Computed values

compound & space group & system & method & ionization potential (IP) [eV] \\
\hline
Sc$_2$S$_3$ (010) & Fddd & 5.1 Å film & DFT-LDA & 6.0 \\